DFT results

Pd6PtGa (P4/mmm)
functional: DFT-r2SCAN
remark: metallic, and in good metals electrons carry most of the heat
bulk over shear modulus: 4.08
longitudinal sound speed: 4.48 km/s
transverse sound speed: 1.93 km/s
mean sound speed: 2.18 km/s
Debye temperature: 264 K
minimum lattice thermal conductivity: 0.77 W/(m K)

InPtMgCa (Cmc2<sub>1</sub>, #36)
functional: DFT-r2SCAN
remark: metallic, and in good metals electrons carry most of the heat
bulk over shear modulus: 2.16
longitudinal sound speed: 3.85 km/s
transverse sound speed: 2.06 km/s
mean sound speed: 2.30 km/s
Debye temperature: 243 K
minimum lattice thermal conductivity: 0.56 W/(m K)

Mg2Rh3In (Cmmm)
functional: DFT-r2SCAN
remark: metallic, and in good metals electrons carry most of the heat
bulk over shear modulus: 1.90
longitudinal sound speed: 5.35 km/s
transverse sound speed: 2.98 km/s
mean sound speed: 3.31 km/s
Debye temperature: 397 K
minimum lattice thermal conductivity: 1.0 W/(m K)

Ba5SrMg6 (Immm)
functional: DFT-r2SCAN
remark: metallic, and in good metals electrons carry most of the heat
bulk over shear modulus: 1.54
longitudinal sound speed: 3.22 km/s
transverse sound speed: 1.90 km/s
mean sound speed: 2.10 km/s
Debye temperature: 182 K
minimum lattice thermal conductivity: 0.33 W/(m K)